Simulation summary

Ba$_{6}$N$_{2}$BiAs in Fm$\bar{3}$m, no. 225 | HSE (remark: doubtful: it includes the strain energy of another functional's geometry) | formation energy referenced to the Pm$\bar{3}$m phases of Ba$_{3}$NBi and Ba$_{3}$NAs: 6.028 meV/atom